Ar trapped at a vacancy of W in hexagonal tungsten carbide (space group P6̄m2) (Ar coordinated by 6 C and 7 W) was studied in r2SCAN, where its Bader charge on Ar equals -0.06 e and its V_Bader(Ar) equals 13.0 Å^3.